Calculated properties

| Crystal | Space group | Functional | Remark | Result |
|---|---|---|---|---|
| trigonal Sn2CrMoS8 | No. 156 | LDA+SOC | not the ground state | theoretical energy gap 0.0 eV |
| tetragonal SrRhGe3 | No. 107 | r2SCAN | - | electron-phonon resistivity at 300 K 28 μΩ cm |
| SrGa2Ge2 | P-3m1 | WC | without LO-TO splitting | highest phonon wavenumber at q = 0 (without LO–TO splitting) 225 cm-1 |
| ScCu2O4 | I41/a | HISS | - | density of states within about 0.4 eV of the Fermi energy 0.126 states/eV per atom; degree of spin polarisation around E_F 100 %; highest spin moment of any atom 0.517 Bohr magnetons |
| Pb4CdSnTe6 | P-3m1 | B1WC | - | theoretical energy gap 0.9 eV |
| rhombohedral In3Ga2P2Sb3 | No. 160 | r2SCAN | - | average volume per atom 29 Å^3/atom |
| tetragonal CaPtMnSi2 | No. 119 | MACE-MPA-0 (machine-learned potential) | - | Hill-averaged shear modulus G_H 58.87 GPa; Hill Young's modulus E_H 147.9 GPa; c11 176.3 GPa; c12 47.91 GPa; c13 72.89 GPa; c33 171.3 GPa |
| SrPdBr6 | R-3 | PBEsol | - | average volume per atom 29 Å^3/atom |